First-principles data

## Ge(111) surface with each topmost Ge atom bonded to one H atom, etch step (*Ge)SiH2(OH) + HF(g) + H2O(g) → *GeH + H2O(g) + SiH2F(OH)(g) (HF breaking the last Si-Ge back bond, with H2O as the proton's relay), 1.25 nm² supercell
r2SCAN+rVV10 results
new Ge-H bond length in the product: 1.54 Å